Calculated properties

Formula, System, experimental value, Functional, Remark, Result
corundum-type Al2O3(11−20) with a Mo(110) overlayer, -, -, r2SCAN+rVV10, -, spacing 1.65 Å
"tetragonal CdZnTe2(001) [zincblende (100)]/chalcopyrite AgInTe2(001) junction, fit 4", -, -, HSE06, not checked against measurements, valence offset (film less substrate) -0.28 eV; conduction offset (film less substrate) 0.45 eV
tetragonal HfH2(112)/M-LiTa3O8(010), -, -, r2SCAN+rVV10, this method failed a lab check: work of separation, work of separation 2.17 J/m²
VN(001) with a Re(0001) overlayer, -, -, r2SCAN+rVV10, -, work of separation 2.75 J/m²; work of adhesion (at most twice the metal's surface energy) 2.75 J/m²; contact angle 98 degrees; spacing 2.03 Å
Pnnm CuSe2(010) on Cmcm Gd3NbO7(010), -, -, r2SCAN+rVV10, -, shortest distance across 1.94 Å; interface dipole 0.47 eV
orthorhombic GeF2(011) with a tetragonal TiAlN2(001) [rock salt (100)] overlayer, -, -, r2SCAN+rVV10 with HSE06 band edges, this method failed a lab check: a barrier's change between two metals on one substrate, electron barrier 1.19 eV; hole barrier 3.96 eV
TiSi2(001) (Fddd)/tetragonal InPS4(100), -, -, r2SCAN+rVV10, -, shortest distance across 2.21 Å; interface dipole -1.89 eV
rhombohedral GeTe(11-20) with a tetragonal MoSi2(001) overlayer, -, -, r2SCAN+rVV10 with HSE06 band edges, this method failed a lab check: a barrier's change between two metals on one substrate, electron barrier 0.69 eV
hexagonal WC(11-20)/trigonal TiTe2(0001), -, -, r2SCAN+rVV10, -, work of separation 1.21 J/m²; shortest distance across 2.79 Å; contact potential -0.28 eV
Si in place of Al or Ga at the interface of Al0.25Ga0.75N on GaN(0001), 2.85×10¹⁴ per cm², -, HSE06, -, segregation energy (from the interior of GaN) 0.04 eV; segregation energy (from the interior of Al0.25Ga0.75N) 0.01 eV; partition energy (inside Al0.25Ga0.75N less inside GaN) 0.03 eV
"crystalline V3TaN4/a-Al2O3 gate stack, with 7 interfacial O atoms per nm²", -, -, r2SCAN with HSE06 band edges, a learned potential made the glass; doubtful, hole barrier 2.169 eV
a-Tb0.7Hf0.3ON0.43 on 4H-SiC, -, -, r2SCAN with hybrid band edges, a learned potential made the glass; this method failed a lab check: barrier for electrons; 4f levels left out, electron barrier 0.019 eV
cubic Cs2PbCl6(111) with a TiSi2(001) (Fddd) overlayer, -, -, r2SCAN+rVV10 with HSE06 band edges, this method failed a lab check: a barrier's change between two metals on one substrate, electron barrier -0.30 eV; hole barrier 2.72 eV
Pm-3n W(111) on P-6m2 InSe(0001), -, -, r2SCAN+rVV10, this method failed a lab check: work of separation, work of separation 2.03 J/m²
Ta2Co/ZnO(10-10) interface, -, -, r2SCAN with HSE06 band edges, this method failed its lab check, electron barrier -0.51 eV; hole barrier 3.01 eV
P4mm BaTiO3(100) on P-4m2 AlInAs2(100) [zincblende (110)], -, -, r2SCAN+rVV10, -, work of separation 0.87 J/m²; shortest distance across 1.84 Å; interface dipole -0.89 eV
P-6m2 ZrTe(11-20) on Fm-3m BaF2(111), -, -, r2SCAN+rVV10, -, shortest distance across 2.08 Å; interface dipole 1.62 eV
ML MoSi2N4 in contact with Co(0001), -, -, r2SCAN+rVV10, -, unrelaxed work of separation 0.468 J/m²; spacing 3.09 Å; work function of the contact 5.018 eV; change of vacuum level on adding the sheet -1.142 eV
MoN(10−11) with a Ta(110) overlayer, -, -, r2SCAN+rVV10, this method failed its lab check, work of separation 4.72 J/m²; work of adhesion (at most twice the metal's surface energy) 4.72 J/m²; contact angle 50 degrees
corundum-type Al2O3(0001) with a Fe(110) overlayer, -, "Fe on Al2O3: work of adhesion 0.81 J/m² (polycrystal, sintered at 1000 C in H2)", r2SCAN+rVV10, this method failed a lab check: a work of adhesion's change between two substrates, work of separation 1.67 J/m²; work of adhesion (at most twice the metal's surface energy) 1.67 J/m²; contact angle 114 degrees
Cmcm CrB(111) on P-1 Mg2V2O7(001), -, -, r2SCAN+rVV10, -, shortest distance across 2.03 Å; interface dipole 0.60 eV
MgCu2-type ScNi2(100)/monoclinic ZrO2(11-1), -, -, r2SCAN+rVV10, this method failed a lab check: work of separation, work of separation 1.78 J/m²
P-3m1 La2O2S(0001) on Cmcm Ta3N5(001), -, -, r2SCAN+rVV10 with HSE06 band edges, -, valence offset (film less substrate) -0.90 eV; conduction offset (film less substrate) 0.94 eV
tetragonal AlGaAs2(100) [zincblende (110)]/cubic GaP(110), -, -, r2SCAN+rVV10, -, work of separation 2.08 J/m²; shortest distance across 2.35 Å; interface dipole -0.18 eV